Simulation summary

1. Ba₆NiIn₂ [P2₁/c]: DFT-r2SCAN mean Bader charge on barium atoms 0.94 e, mean Bader charge on nickel atoms -1.40 e, mean Bader charge on indium atoms -2.00 e
2. Li₂Ni₃O₆ [P1̄]: r²SCAN+U mean Bader charge on lithium atoms 0.91 e, mean Bader charge on nickel atoms 1.47 e, mean Bader charge on oxygen atoms -1.04 e
3. Ni₅CuGa₄ [P4/mmm]: DFT-r2SCAN mean Bader charge on nickel atoms -0.28 e, mean Bader charge on copper atoms 0.00 e, mean Bader charge on gallium atoms 0.36 e
4. Ti₅Co [Cmcm]: DFT-r2SCAN mean Bader charge on titanium atoms 0.45 e, mean Bader charge on cobalt atoms -2.24 e
5. Ba₂CeInSe₅ [Cmc2₁]: r²SCAN+rVV10 mean Bader charge on barium atoms 1.46 e, mean Bader charge on cerium atoms 1.78 e, mean Bader charge on indium atoms 1.09 e, mean Bader charge on selenium atoms -1.16 e
6. Sc₂Ti₄Ga₃N₃ [C2/c]: DFT-r2SCAN mean Bader charge on scandium atoms 1.60 e, mean Bader charge on titanium atoms 1.46 e, mean Bader charge on gallium atoms -1.09 e, mean Bader charge on nitrogen atoms -1.93 e
7. LaAu₄Ga [Cmcm]: DFT-r2SCAN mean Bader charge on lanthanum atoms 1.72 e, mean Bader charge on gold atoms -0.56 e, mean Bader charge on gallium atoms 0.52 e
8. ScTaNb2C4 [P2/m]: DFT-r2SCAN mean Bader charge on scandium atoms 1.71 e, mean Bader charge on tantalum atoms 2.04 e, mean Bader charge on niobium atoms 1.88 e, mean Bader charge on carbon atoms -1.88 e
9. Zr₃PdPt₂In₃ [P6̄2m]: DFT-r2SCAN mean Bader charge on zirconium atoms 1.69 e, mean Bader charge on palladium atoms -1.24 e, mean Bader charge on platinum atoms -1.98 e, mean Bader charge on indium atoms 0.05 e
10. C16H16N6O12 [P-1]: r²SCAN+rVV10 mean Bader charge on carbon atoms 0.34 e, mean Bader charge on hydrogen atoms 0.27 e, mean Bader charge on oxygen atoms -0.75 e, mean Bader charge on nitrogen atoms -0.13 e
11. SrLaTiO₄ [Aem2]: r²SCAN+U mean Bader charge on strontium atoms 1.58 e, mean Bader charge on lanthanum atoms 2.07 e, mean Bader charge on titanium atoms 2.03 e, mean Bader charge on oxygen atoms -1.42 e
12. C₂₁H₁₉P [P1]: r²SCAN+rVV10 mean Bader charge on carbon atoms -0.12 e, mean Bader charge on hydrogen atoms 0.05 e, mean Bader charge on phosphorus atoms 1.70 e